Q: What does DFT (PBE) give for orthorhombic GaAl$_2$P$_3$ [Imm2]?
A: The formation energy per atom is -0.57 eV per atom.